Calculated properties

compound	space group	case	method	remark	extrinsic diffusion activation energy (fixed vacancy concentration) [eV]
TaC	Fm-3m	Ir migration by the vacancy mechanism, on Ta's site, paired with a vacancy of Ta	PBEsol on r²SCAN geometries	the same calculation in r2SCAN missed its lab check	4.52